DFT results

zincblende GaP, Zr_Ga, charge -1, spin 1, about Td symmetry, nucleus: P with 4 Ga at 2.35 to 2.36 Å, 9.74 Å from the atom with the most spin, mean of 12 alike by r²SCAN on HSE06 geometries (remark: the isotropic part lacks core polarization) → A_iso(³¹P) 2.82 MHz, axial hyperfine parameter b of phosphorus-31 (with A∥ = a + 2b) 0.15 MHz
zincblende InP, Pt_In, charge +1, spin 1, about Cs symmetry, nucleus: P with 1 Pt at 2.35 Å and 3 In at 2.59 to 2.63 Å, 2.35 Å from the atom with the most spin, mean of 2 alike by HSE06 (remark: the ground state is unsure; the isotropic part lacks core polarization) → A_iso(³¹P) 81.7 MHz, axial hyperfine parameter b of phosphorus-31 (with A∥ = a + 2b) 26.9 MHz